Computed values

When YIn2N3 (P-3m1, #164) is calculated with PET-MAD-S 1.6+D3(BJ) (machine-learned potential), the average volume per atom is 13.0 Å³ per atom.